DFT results

Within TASK, the neutral V_Sb defect (next to 1 Al and 3 In) in ordered In0.75Al0.25Sb (C2, no. 5) (periodic cell with 48 atoms) is found to have a computed largest eigenvalue gap in the neighborhood of the Fermi level of 0.348 eV and a computed HOMO-LUMO gap of 0.000 eV.
The In_Sn defect in TiSnSe4 (P-1, no. 2) (1/4 substitution) was studied in rVV10, where its substitution energy equals 0.2 eV.
Within PBEsol, the neutral H_i defect in ordered Si0.5Sn0.5 (Fmmm, no. 69) (periodic cell with 32 atoms) is found to have a N(E) within ~0.4 eV of EF of 0.187 states/eV per atom.
Within optB86b-vdW+U+SOC, the (11-20) facet of RbCrSe2 (P-3m1, no. 164) (thickness t = 3.8 Å) (remark: doubtful) is found to have a work function of 3.6 eV.
Within r²SCAN, V2MoOs (Fm-3m, no. 225) is found to have a length of lattice vector a of 6.057 angstrom, a density of 11.60 g cm⁻³, a mean nearest-neighbor separation of 2.623 angstrom and an average distance from V to its 8 nearest neighbors of 2.623 angstrom.
Within LDA, a slab cut parallel to the (100) plane of ScNiC2 (film thickness ~8 Å) is found to have a N(E) within ~0.2 eV of EF of 0.505 states/eV per atom.
D019 Fe3Sn was studied in PBEsol+DMFT, where its largest long-lived d-shell local moment in the paramagnetic state equals 1.885 μB and its largest instantaneous d-shell magnetic moment equals 2.379 μB.
Within HSE06, the neutral Au_Cu defect (site 1 of 7) in RhAuCu14 (Amm2, no. 38) (periodic cell with 48 atoms) is found to have a N(E) within ~0.4 eV of EF of 0.262 states/eV per atom.
Within LDA, the (010) facet of Sc6Ir5Pt (Cmmm, no. 65) (thickness t = 13.3 Å) (remark: doubtful: it includes the strain energy of another functional's geometry) is found to have a γ_surf of 2.4 J/m^2.
Within EV93, RhNiCu2 (I-4m2, no. 119) is found to have a N(E) within ~0.4 eV of EF of 1.042 states/eV per atom, a spin polarisation in the vicinity of the Fermi level of -36.40 % and a max. atomic spin moment ms of 0.626 μB.
Within r²SCAN+D3(BJ), BiSb3SeTe5 (Pm, no. 6) is found to have an average distance from Sb to its 6 nearest neighbors of 3.042 angstrom and an average distance from Bi to its 6 nearest neighbors of 3.105 angstrom.
The In_Si defect in Mg2SiO4 (P-3m1, no. 164) (x_In = 25%) was studied in optB86b-vdW, where its total magnetization of the cell equals 0.914 μB and its max. atomic spin moment ms equals 0.207 μB.
A neutral O vacancy (next to 1 Cd and 5 Mg) in Mg3Cd4ZnO8 (Pmm2) (32-atom cell, from the pure elements) was studied in HSE06 (remark: doubtful: it includes the strain energy of another functional's geometry), where its formation energy E_f equals 4.8 eV.
Within r²SCAN, the (110) surface of ScAuZnIn (F-43m) (4.7 Å film) is found to have a γ_surf of 1.0 J/m^2.
The Fe_Ni defect in eta-Ti4Ni2O (1/8 substitution) was studied in PBEsol, where its N(E) within ~0.4 eV of EF equals 1.016 states/eV per atom, its spin polarisation in the vicinity of the Fermi level equals 1.40 %, its total magnetization of the cell equals 0.958 μB and its max. atomic spin moment ms equals 0.115 μB.
Cd substituting for In in Ag5In (R32) (1 in 4) was studied in PBEsol, where its N(E) within ~0.4 eV of EF equals 0.256 states/eV per atom.
The Sb_Zn defect (4-fold site) in Zn3Ga2Si3N8 (Cmm2, no. 35) (1/6 substitution) was studied in B3PW91 (remark: doubtful: the moment doesn't fit the electron count, so bands are partly filled on this k-mesh), where its computed largest eigenvalue gap in the neighborhood of the Fermi level equals 0.284 eV, its computed HOMO-LUMO gap equals 0.000 eV, its total magnetization of the cell equals 0.500 μB and its max. atomic spin moment ms equals 0.226 μB.
Ag substituting for Rh in BaRhIrSn2 (P4/nmm) (10% Ag) was studied in r²SCAN, where its N(E) within ~0.4 eV of EF equals 0.640 states/eV per atom.
Hf3Zr3CN5 (Pmm2, no. 25) was studied in OFR2, where its N(E) within ~0.4 eV of EF equals 0.276 states/eV per atom.
The (100) surface of SrAgGe3 (I4mm) (6.8 Å film) was studied in PBEsol (remark: doubtful), where its N(E) within ~0.2 eV of EF equals 0.411 states/eV per atom.
Cs6Ag3AuI2 (C2) was studied in PBEsol (remark: doubtful), where its me* equals 0.76 m_e.
Within PBEsol, the (11-20) facet of HgZn3S3Te (P3m1, no. 156) (thickness t = 4.0 Å) is found to have an ionization potential (IP) of 5.9 eV.
The (100) facet of Sr5N2S2 (C2/m, no. 12) (thickness t = 11.3 Å) was studied in HISS, where its E_vac − E_CBM equals 1.7 eV.
Within HSE06, a neutral Te-on-Cd antisite (site 2 of 4) in Cd4Zn4Se7Te (Pm) (32-atom cell, from the pure elements) is found to have a formation energy E_f of 3.2 eV.